[TASK] an O vacancy with added 2 H near the interface of SiO2 on Si0.75Ge0.25(110) strained to Si, 0.3 Å into the amorphous SiO2 from interface 1 (remark: one site in one model; one charge is only metastable; the passivant doesn't stay bonded at the defect; the same calculation in HSE06 missed its lab check): E(+2/0) − EV, with EV of Si0.75Ge0.25 = -1.88 eV, E(+1/0) − EV, with EV of Si0.75Ge0.25 = -4.07 eV